We ran PBE0-D3(BJ)/SMD//B3LYP-D4 on the aqueous cleavage of the Si-Sn bond of SiF3-SnH3 (a cluster model of SiGeSn) by water (3 further explicit waters, in pure water, associative path) (remark: this method missed its lab check) and found that its ΔG_TS4 relative to the sum of the isolated reactants (H transfer, T = 25 °C) is 29.9 kJ mol⁻¹ and its ΔGPC relative to isolated reactants (T = 25 °C) is -55.5 kJ mol⁻¹.
We ran PBEsol ΔSCF on r²SCAN+rVV10 geometries on an O atom (bonded to 2 O, and to Ru of the surface) of intact adsorbed O3 on Ru(0001) surface with a monolayer of hydrogen adsorbed at fcc hollow sites (coverage 0.99 per nm²) (remark: not checked against measurements; at best metastable, as a reacted form is lower; a bond of the surface opens) and found that its core-level O 1s binding-energy shift (relative to O bonded to 2 O in gaseous O3, after adding the adsorbate-free surface's work function) is -8.93 eV.
We ran ωB97M-V//ωB97X-D3(BJ) on the gas-phase dissociative ionization e⁻ + TiCpMe2 → TiMe2⁺ + Cp + 2 e⁻ (remark: not checked against measurements; unsure, as CCSD(T) disagrees) and found that its thermochemical reaction threshold ΔE(0 K) is 10.76 eV.
When H_i in a-In-Ga-Zn-O (In:Ga:Zn = 1:2:1) (171-atom sample no. 7) is calculated with HISS + transition-state theory with r²SCAN prefactors (remark: a learned potential made the glass; the activation energy is too high, to judge by measurements), the log10 of the effective defect diffusivity in cm²/s at 100 °C, Fermi level at the conduction band minimum, including trapping at charge -1 is -16.8, the log10 of the effective defect diffusivity in cm²/s at 300 °C, Fermi level at the conduction band minimum, including trapping at charge -1 is -11.4 and the log10 of the effective defect diffusivity in cm²/s at 400 °C, Fermi level at the conduction band minimum, including trapping at charge -1 is -10.0.